tBuNH2 adsorbed on α-cristobalite SiO2(101) with 4.9 single silanols per nm², coverage 0.61 × 10¹⁴ cm⁻², molecular state by r²SCAN+rVV10 => deformation energy of the surface 0.44 eV, adsorbate strain energy (distortion/interaction analysis) 0.01 eV, interaction energy of the deformed adsorbate and surface -1.44 eV, dispersion component of the adsorption energy from the nonlocal correlation functional -0.24 eV
toluene adsorbed on hydroxylated α-Al2O3(0001), with 15.3 bridging OH per nm², coverage 0.73 × 10¹⁴ cm⁻², molecular state by r²SCAN+rVV10 => deformation energy of the surface 0.03 eV, adsorbate strain energy (distortion/interaction analysis) 0.00 eV, interaction energy of the deformed adsorbate and surface -0.67 eV, dispersion component of the adsorption energy from the nonlocal correlation functional -0.39 eV
SiMe3(OEt) adsorbed on TiN(111), with a full layer of NH in the places of the next N, coverage 1.08 per nm², intact by r²SCAN+rVV10 (remark: an idealized termination) => deformation energy of the surface 0.04 eV, adsorbate strain energy (distortion/interaction analysis) 0.02 eV, interaction energy of the deformed adsorbate and surface -0.66 eV, dispersion component of the adsorption energy from the nonlocal correlation functional -0.46 eV
BuOH adsorbed on bare Cu(111), coverage 1.14 × 10¹⁴ cm⁻², molecular state by r²SCAN+rVV10 => deformation energy of the surface 0.04 eV, adsorbate strain energy (distortion/interaction analysis) 0.03 eV, interaction energy of the deformed adsorbate and surface -0.93 eV, dispersion component of the adsorption energy from the nonlocal correlation functional -0.43 eV
BuOH adsorbed on 4H-SiC(0001), with one OH on each top Si atom, coverage 1.02 per nm², intact by r²SCAN+rVV10 (remark: an idealized termination) => deformation energy of the surface 0.28 eV, adsorbate strain energy (distortion/interaction analysis) 0.05 eV, interaction energy of the deformed adsorbate and surface -1.00 eV, dispersion component of the adsorption energy from the nonlocal correlation functional -0.31 eV
Ti(OMe)4 adsorbed on bare Si(100), with buckled dimers (p(2×2)), coverage 0.85 × 10¹⁴ cm⁻², molecular state by r²SCAN+rVV10 => deformation energy of the surface 0.75 eV, adsorbate strain energy (distortion/interaction analysis) 1.87 eV, interaction energy of the deformed adsorbate and surface -5.44 eV, dispersion component of the adsorption energy from the nonlocal correlation functional -0.57 eV
HCl on the fluorinated rutile SnO2(110) surface carrying 4.7 terminal and 4.7 bridging F atoms per nm², coverage 0.78 × 10¹⁴ cm⁻², molecular state by r²SCAN+rVV10 => deformation energy of the surface 0.02 eV, adsorbate strain energy (distortion/interaction analysis) 0.00 eV, interaction energy of the deformed adsorbate and surface -0.36 eV, dispersion component of the adsorption energy from the nonlocal correlation functional -0.12 eV, ΔZPE_ads 0.04 eV, highest harmonic ν̃ of the adsorbate 2820 cm⁻¹
SiH(NMe2)3 adsorbed on bare monoclinic ZrO2(-111), coverage 0.75 × 10¹⁴ cm⁻², molecular state by r²SCAN+rVV10 => deformation energy of the surface 1.82 eV, adsorbate strain energy (distortion/interaction analysis) 4.25 eV, interaction energy of the deformed adsorbate and surface -7.95 eV, dispersion component of the adsorption energy from the nonlocal correlation functional -0.87 eV
HfCp2Me2 adsorbed on bare Cu2O(111), coverage 0.81 × 10¹⁴ cm⁻², molecular state by r²SCAN+rVV10 (remark: the surface is metastable, as it has a lower form; at best metastable, as a reacted form is lower in r2SCAN+rVV10) => deformation energy of the surface 0.89 eV, adsorbate strain energy (distortion/interaction analysis) 0.44 eV, interaction energy of the deformed adsorbate and surface -3.07 eV, dispersion component of the adsorption energy from the nonlocal correlation functional -0.70 eV
hexafluoroacetylacetone (enol) adsorbed on hydroxylated bixbyite Y2O3(111), with 3.1 bridging OH per nm², coverage 0.52 per nm², intact by r²SCAN+rVV10 (remark: at best metastable, as a reacted form is lower in r2SCAN+rVV10) => deformation energy of the surface 1.57 eV, adsorbate strain energy (distortion/interaction analysis) 2.29 eV, interaction energy of the deformed adsorbate and surface -6.51 eV, dispersion component of the adsorption energy from the nonlocal correlation functional -0.64 eV
substrate-free MoS2 monolayer with sulfur vacancies on 1/16 of its top-face S sites and adsorbed N2, coverage 0.72 × 10¹⁴ cm⁻², molecular state by r²SCAN+rVV10 => deformation energy of the surface 0.00 eV, adsorbate strain energy (distortion/interaction analysis) 0.00 eV, interaction energy of the deformed adsorbate and surface -0.14 eV, dispersion component of the adsorption energy from the nonlocal correlation functional -0.10 eV, ΔZPE_ads 0.01 eV, highest harmonic ν̃ of the adsorbate 2418 cm⁻¹
NH3 on clean Ni(100), coverage 1.04 × 10¹⁴ cm⁻², molecular state by r²SCAN+rVV10 => deformation energy of the surface 0.11 eV, adsorbate strain energy (distortion/interaction analysis) 0.01 eV, interaction energy of the deformed adsorbate and surface -1.39 eV, dispersion component of the adsorption energy from the nonlocal correlation functional -0.16 eV, ΔZPE_ads 0.10 eV, highest harmonic ν̃ of the adsorbate 3535 cm⁻¹
benzotriazole adsorbed on amorphous HfO2 with 6.7 OH per nm², coverage 0.84 per nm², intact by r²SCAN+rVV10 (remark: one small patch, and a learned potential made the glass) => deformation energy of the surface 0.56 eV, adsorbate strain energy (distortion/interaction analysis) 0.14 eV, interaction energy of the deformed adsorbate and surface -2.29 eV, dispersion component of the adsorption energy from the nonlocal correlation functional -0.63 eV
W(CO)6 adsorbed on amorphous Si3N4 with 4.3 NH2 and 4.3 NH per nm², coverage 0.86 × 10¹⁴ cm⁻², molecular state by r²SCAN+rVV10 (remark: one small patch, and a learned potential made the glass; the surface is metastable, as it has a lower form; at best metastable, as a reacted form is lower in r2SCAN+rVV10) => deformation energy of the surface 0.05 eV, adsorbate strain energy (distortion/interaction analysis) 0.03 eV, interaction energy of the deformed adsorbate and surface -0.65 eV, dispersion component of the adsorption energy from the nonlocal correlation functional -0.43 eV
EtOH adsorbed on bare β-Ga2O3(010), coverage 0.73 × 10¹⁴ cm⁻², molecular state by r²SCAN+rVV10 (remark: the surface is metastable, as it has a lower form) => deformation energy of the surface 0.35 eV, adsorbate strain energy (distortion/interaction analysis) 0.23 eV, interaction energy of the deformed adsorbate and surface -2.60 eV, dispersion component of the adsorption energy from the nonlocal correlation functional -0.27 eV
MeCHO adsorbed on Co(0001), with a full layer of H in fcc hollows, coverage 1.19 × 10¹⁴ cm⁻², molecular state by r²SCAN+rVV10 (remark: at best metastable, as a reacted form is lower in r2SCAN+rVV10) => deformation energy of the surface 0.00 eV, adsorbate strain energy (distortion/interaction analysis) 0.00 eV, interaction energy of the deformed adsorbate and surface -0.29 eV, dispersion component of the adsorption energy from the nonlocal correlation functional -0.20 eV
SnCl4 on unpassivated NiSi(010) in Pnma notation (short axis = b), coverage 0.89 × 10¹⁴ cm⁻², molecular state by r²SCAN+rVV10 (remark: partly dissociated, with a bond stretched by over 18%; the thin slab distorts; the surface is metastable, as it has a lower form; at best metastable, as a reacted form is lower in r2SCAN+rVV10) => deformation energy of the surface 0.19 eV, adsorbate strain energy (distortion/interaction analysis) 3.63 eV, interaction energy of the deformed adsorbate and surface -7.50 eV, dispersion component of the adsorption energy from the nonlocal correlation functional -0.59 eV, ΔZPE_ads 0.01 eV, highest harmonic ν̃ of the adsorbate 397 cm⁻¹
HfCl4 adsorbed on Si0.5Ge0.5(100)-(2×1), with one H on each dimer atom, coverage 0.82 per nm², intact by r²SCAN+rVV10 (remark: one random arrangement of the alloy) => deformation energy of the surface 0.03 eV, adsorbate strain energy (distortion/interaction analysis) 0.12 eV, interaction energy of the deformed adsorbate and surface -0.66 eV, dispersion component of the adsorption energy from the nonlocal correlation functional -0.38 eV, ΔZPE_ads 0.01 eV, highest harmonic ν̃ of the adsorbate 385 cm⁻¹
AlMe2Cl adsorbed on the bare TiC(100) surface, coverage 0.82 × 10¹⁴ cm⁻², molecular state by r²SCAN+rVV10 => deformation energy of the surface 0.17 eV, adsorbate strain energy (distortion/interaction analysis) 0.80 eV, interaction energy of the deformed adsorbate and surface -3.06 eV, dispersion component of the adsorption energy from the nonlocal correlation functional -0.47 eV
SiMe3(NHSiMe3) adsorbed on fluorinated wurtzite ZnO(10-10), with 11.9 F per nm², coverage 0.50 × 10¹⁴ cm⁻², molecular state by r²SCAN+rVV10 (remark: the surface is metastable, as it has a lower form; a bond of the surface opens) => deformation energy of the surface 0.92 eV, adsorbate strain energy (distortion/interaction analysis) 0.30 eV, interaction energy of the deformed adsorbate and surface -2.85 eV, dispersion component of the adsorption energy from the nonlocal correlation functional -0.50 eV
H2O adsorbed on bare Rh(111), coverage 1.01 per nm², intact by r²SCAN+rVV10 => deformation energy of the surface 0.03 eV, adsorbate strain energy (distortion/interaction analysis) 0.01 eV, interaction energy of the deformed adsorbate and surface -0.68 eV, dispersion component of the adsorption energy from the nonlocal correlation functional -0.15 eV, ΔZPE_ads 0.07 eV, highest harmonic ν̃ of the adsorbate 3760 cm⁻¹
HF on Ge(110) whose top Ge atoms each carry one H, coverage 0.74 × 10¹⁴ cm⁻², molecular state by r²SCAN+rVV10 => deformation energy of the surface 0.01 eV, adsorbate strain energy (distortion/interaction analysis) 0.01 eV, interaction energy of the deformed adsorbate and surface -0.18 eV, dispersion component of the adsorption energy from the nonlocal correlation functional -0.05 eV, ΔZPE_ads 0.04 eV, highest harmonic ν̃ of the adsorbate 3819 cm⁻¹
SiH2 adsorbed on bare Mo(110), coverage 0.89 per nm², intact by r²SCAN+rVV10 (remark: at best metastable, as a reacted form is lower in r2SCAN+rVV10) => deformation energy of the surface 0.13 eV, adsorbate strain energy (distortion/interaction analysis) 0.21 eV, interaction energy of the deformed adsorbate and surface -5.18 eV, dispersion component of the adsorption energy from the nonlocal correlation functional -0.23 eV, ΔZPE_ads 0.10 eV, highest harmonic ν̃ of the adsorbate 2175 cm⁻¹
SiH2(NMe2)2 adsorbed on bare RuAl(110), coverage 1.00 × 10¹⁴ cm⁻², molecular state by r²SCAN+rVV10 (remark: at best metastable, as a reacted form is lower in r2SCAN+rVV10) => deformation energy of the surface 0.37 eV, adsorbate strain energy (distortion/interaction analysis) 3.11 eV, interaction energy of the deformed adsorbate and surface -5.41 eV, dispersion component of the adsorption energy from the nonlocal correlation functional -0.76 eV
SiF4 adsorbed on the Ir(111)(2×2)-O surface with O in fcc hollows at 1/4 ML, coverage 0.98 × 10¹⁴ cm⁻², molecular state by r²SCAN+rVV10 => deformation energy of the surface 0.00 eV, adsorbate strain energy (distortion/interaction analysis) 0.01 eV, interaction energy of the deformed adsorbate and surface -0.39 eV, dispersion component of the adsorption energy from the nonlocal correlation functional -0.24 eV, ΔZPE_ads 0.01 eV, highest harmonic ν̃ of the adsorbate 1029 cm⁻¹
SF4 on clean NiAl(110), coverage 1.08 × 10¹⁴ cm⁻², molecular state by r²SCAN+rVV10 (remark: at best metastable, as a reacted form is lower in r2SCAN+rVV10) => deformation energy of the surface 0.00 eV, adsorbate strain energy (distortion/interaction analysis) 0.01 eV, interaction energy of the deformed adsorbate and surface -0.34 eV, dispersion component of the adsorption energy from the nonlocal correlation functional -0.20 eV, ΔZPE_ads 0.00 eV, highest harmonic ν̃ of the adsorbate 817 cm⁻¹
C2H6 on hydroxylated h-La2O3(0001) (10.0 OH/nm²), coverage 0.83 × 10¹⁴ cm⁻², molecular state by r²SCAN+rVV10 (remark: one of several forms of this termination; the surface is metastable, as it has a lower form) => deformation energy of the surface 0.01 eV, adsorbate strain energy (distortion/interaction analysis) 0.00 eV, interaction energy of the deformed adsorbate and surface -0.35 eV, dispersion component of the adsorption energy from the nonlocal correlation functional -0.21 eV
CO on clean Ru(0001), coverage 0.99 × 10¹⁴ cm⁻², molecular state by r²SCAN+rVV10 => deformation energy of the surface 0.15 eV, adsorbate strain energy (distortion/interaction analysis) 0.04 eV, interaction energy of the deformed adsorbate and surface -2.40 eV, dispersion component of the adsorption energy from the nonlocal correlation functional -0.15 eV, ΔZPE_ads 0.07 eV, highest harmonic ν̃ of the adsorbate 2007 cm⁻¹
RuCp2 adsorbed on bare GaAs(110), coverage 0.74 × 10¹⁴ cm⁻², molecular state by r²SCAN+rVV10 => deformation energy of the surface 0.08 eV, adsorbate strain energy (distortion/interaction analysis) 0.04 eV, interaction energy of the deformed adsorbate and surface -0.78 eV, dispersion component of the adsorption energy from the nonlocal correlation functional -0.44 eV
EtSH adsorbed on bare CoSi2(111), ending in a Si-Co-Si trilayer, coverage 0.91 × 10¹⁴ cm⁻², molecular state by r²SCAN+rVV10 => deformation energy of the surface 0.36 eV, adsorbate strain energy (distortion/interaction analysis) 0.03 eV, interaction energy of the deformed adsorbate and surface -1.58 eV, dispersion component of the adsorption energy from the nonlocal correlation functional -0.31 eV